Computed values

r2SCAN meta-GGA gives monoclinic MoP2 (molybdenum diphosphide) (space group C2/m, #12) a resistivity times mean free path along worst axis of 55.6 ×10⁻¹⁶ Ω m².
r2SCAN meta-GGA gives Gd3OSF5 (space group Pm) an electrons per atom (filled shells, S 3p) of 4.8, a band centre from the valence band top (filled shells, S 3p) of -0.86 eV, an electrons per atom (filled shells, F 2p) of 5.5 and a band centre from the valence band top (filled shells, F 2p) of -4.58 eV.
r2SCAN+U gives triclinic MgCr3(SO4)6 (space group P1, #1) an other spins edge below the valence band top of 0.53 eV and an other spins edge above the conduction band bottom of 2.81 eV.
r2SCAN+rVV10 predicts that C6H5NS4 (space group P21/c) has a nearest neighbours (C–H) of 1.08 Å, a nearest neighbours (C–N) of 1.16 Å, a nearest neighbours (C–C) of 1.35 Å and a nearest neighbours (C–S) of 1.66 Å.
r2SCAN meta-GGA predicts that tetragonal Cu2AgZn3 (space group P4/mmm, #123) has a permittivity at 633 nm (ε1) of -14 and a permittivity at 633 nm (ε2) of 1.8.
r2SCAN meta-GGA gives rhombohedral Ca2Ag12Ga5 (space group R-3m, #166) a reflectance (450 nm) of 64 %, a reflectance (550 nm) of 76 %, a reflectance (633 nm) of 79 % and a reflectance (650 nm) of 79 %.
r2SCAN meta-GGA predicts that CaMgAgGe2 (space group I-4m2) has an elastic constant (C11) of 112 GPa, an elastic constant (C12) of 33.2 GPa, an elastic constant (C13) of 37.8 GPa, an elastic constant (C33) of 131 GPa, an elastic constant (C44) of 43.4 GPa and an elastic constant (C66) of 25.6 GPa.
r2SCAN meta-GGA predicts that La3U2Tc4 (space group C2/m) has a permittivity at 633 nm (ε1) of -1.0 and a permittivity at 633 nm (ε2) of 27.
r2SCAN meta-GGA gives hexagonal Mn3VS8 (space group P63mc, #186) a volume of 18.1 Å³ per atom.
r2SCAN + spin-orbit coupling gives triclinic C20H28N2O4 (space group P-1, #2) a r2SCAN gap with the coupling of 2.80 eV.
r2SCAN meta-GGA predicts that La6MgNi2 (space group Immm) has a plasma frequency of 1.95 eV, a rms Fermi velocity of 2.28 ×10⁵ m/s, a resistivity times mean free path of 32.0 ×10⁻¹⁶ Ω m², a lowest plasma frequency of 1.85 eV, a highest plasma frequency of 2.13 eV and a resistivity times mean free path along best axis of 26.8 ×10⁻¹⁶ Ω m².
r2SCAN shifted to the HSE06 gap gives tetragonal Ba2HfTiO6 (space group P4mm, #99) an onset of direct absorption at 1 per μm of 4.45 eV, a calculated onset above band gap of 0.39 eV, an onset of direct absorption at 10 per μm of 4.91 eV, a direct absorption at 589 nm of 0.00 per μm and an efficiency of an ideal solar cell 0.5 μm thick by direct absorption of 0.0 %.
r2SCAN meta-GGA predicts that orthorhombic Ca5LaAg6 (space group Cmmm, #65) has a mean Bader charge (Ca) of 1.34 e, a mean Bader charge (La) of 1.29 e and a mean Bader charge (Ag) of -1.33 e.
r2SCAN meta-GGA gives monoclinic K2SbB3O8 (space group P21/c, #14) an elastic constant (C46) of 13.3 GPa.
r2SCAN+rVV10 predicts that trigonal Cm2SiI2 (space group P-3m1, #164) has a permittivity at 633 nm (ε1) of 5.8 and a permittivity at 633 nm (ε2) of 3.3.
r2SCAN meta-GGA predicts that MnCoP2 (space group P21/m) has a quadrupole coupling size (Co) of 11.6 MHz and a highest NQR line (Co) of 2.40 MHz.